First-principles data

crystal, space group, method, remark, formation energy [eV per atom], measured
Pt3SSe3Te2, "P3m1, trigonal", PBE, doubtful: it includes the strain energy of another functional's geometry, -0.29, -
tetragonal WO3, "P4/ncc, tetragonal", PBEsol, -, -2.20, "WO3 (P21/c): formation enthalpy -201.45 kcal/mol (298 K, yellow form)"
CoCuBC, "Amm2, orthorhombic", r²SCAN, doubtful: it includes the strain energy of another functional's geometry, 0.41, -
gamma-ZrH, P42/mmc, optB86b-vdW, doubtful: it includes the strain energy of another functional's geometry, -0.46, -